We ran PBEsol on HSE06 geometries on substitutional Zn on the Sn site neighboring substitutional Nb on the Sn site in rutile SnO₂ (charge +1, spin 1, about C1 symmetry, nucleus: Sn with 6 O at 2.02 to 2.20 Å, 4.93 Å from the atom with the most spin) (remark: not a gapped ground state in this method; the isotropic part lacks core polarization) and found that its isotropic ¹¹⁹Sn hyperfine coupling a is 96.4 MHz and its axial ¹¹⁹Sn hyperfine coupling b (A∥ = a + 2b) is 1.71 MHz.